First-principles data

SrGe2 (R-3m) / r2SCAN / shear modulus 36.1 GPa / elastic modulus 87.8 GPa / Poisson ratio (ν) 0.22 / ρ 4.96 g/cm^3 / bulk modulus B 51.5 GPa / universal anisotropy index (5G_V/GR + KV/KR − 6) 0.51
Rh5AgS8 (F-43m) / r2SCAN / shear modulus 27.7 GPa / elastic modulus 77.0 GPa / Poisson ratio (ν) 0.39 / ρ 5.88 g/cm^3 / bulk modulus B 117 GPa / universal anisotropy index (5G_V/GR + KV/KR − 6) 0.00
Rb3PuO4(OH)2·H2O (P21/c) / r2SCAN / shear modulus 11.0 GPa / elastic modulus 29.2 GPa / Poisson ratio (ν) 0.33 / ρ 4.71 g/cm^3 / bulk modulus B 28.4 GPa / universal anisotropy index (5G_V/GR + KV/KR − 6) 0.21
Ti2WSn (P4/mmm) / r2SCAN / shear modulus 87.6 GPa / elastic modulus 223 GPa / Poisson ratio (ν) 0.28 / ρ 9.70 g/cm^3 / bulk modulus B 166 GPa / universal anisotropy index (5G_V/GR + KV/KR − 6) 0.89